Computed values

formula, symmetry, functional, remark, magnetic moment [μ_B/atom]
Mg2Ti3O8, P63mc, r2SCAN meta-GGA, -, 0.0
Hg7Tl2, P-31m, r2SCAN+rVV10, -, 0.0
zinc tantalate, Imm2, HSE06 hybrid DFT, -, 0.0
La2Sn3, P-1, r2SCAN meta-GGA, -, 0.0
Lu3Ag4Sn4, Immm, r2SCAN meta-GGA, -, 0.0
cubic germanium telluride, Fm-3m, vdW-DF3-opt2, -, 0.0
Mg6FeO8, Fm-3m, r2SCAN meta-GGA, -, 0.3
La11Y12SbO24(O2)12, Cm, r2SCAN meta-GGA, -, 0.0
Zr2Cd3, I4/mmm, r2SCAN meta-GGA, the magnetic order is undecided, 0.3
HgCdTe2, R3m, r2SCAN meta-GGA, -, 0.0
NbPt, Pmma, r2SCAN meta-GGA, the magnetic order is undecided, 0.0
Cd7ZnNHTe8, P1, r2SCAN+rVV10, -, 0.0
Ag6InSb, Pmm2, GGA-PBEsol, -, 0.0
Dy3Au3Sb4, I-43d, r2SCAN meta-GGA, 4f moments left out, 0.0
Co2MnIn, Fm-3m, r2SCAN meta-GGA, the magnetic order is undecided, 0.0
scheelite-type LuVO4, I41/a, r2SCAN+rVV10, -, 0.0
V9Zn, Cmmm, r2SCAN meta-GGA, the magnetic order is undecided, 0.0
AgGa24B7N32, P1, r2SCAN meta-GGA, the magnetic order is undecided, 0.0
TiNbB2, Amm2, r2SCAN+rVV10, -, 0.0
SrCu4F12, Im-3, r2SCAN meta-GGA, -, 0.0
SrLaInO4, Pmc21, r2SCAN meta-GGA, -, 0.0
BaGaBi2, I4/mmm, r2SCAN+rVV10, -, 0.0
Ba5In2Al3Sn, P-6m2, r2SCAN meta-GGA, -, 0.0
thallium(III) selenide, P61, r2SCAN meta-GGA, -, 0.0
CoRu3In, Cm, r2SCAN meta-GGA, -, 0.0
Cd8Si8Sb15Te, C2, GGA-PBEsol, -, 0.0
Mg11Mn2O13, Immm, r2SCAN+U, -, 0.0
Hf3GeN2, P63/mmc, r2SCAN meta-GGA, -, 0.0
Zn8Ge8Sb15N, C2, HSEsol, -, 0.0
Zn2NiSeO6, R3, r2SCAN+U, -, 0.0
Zr2Ni3Al5, Cmc21, r2SCAN meta-GGA, -, 0.0
SrNiF4, Cmc21, r2SCAN meta-GGA, -, 0.0